{"compound": "h-BN", "space_group": "P63/mmc", "system": "pair made of a beryllium atom occupying a boron lattice site and a nitrogen antisite on the boron site (Be_B–N_B), at the measured lattice, charge 0, spin 1/2, about Cs symmetry, nucleus: B with 3 N at 1.43 to 1.48 Å, 2.47 Å from the atom with the most spin", "method": "DD-PBE0 on HSE06 geometries", "isotropic hyperfine parameter a for ¹¹B [MHz]": -3.05, "¹¹B anisotropic hyperfine constant b (A∥ = a + 2b) [MHz]": 0.71, "e²qQ/h for ¹¹B [MHz]": 3.46, "Voronoi atomic spin population ρ [electrons]": 0.009}